1. Pd₂Tl₂O₇ [Fd-3m]: r²SCAN net moment 0.00 μB/atom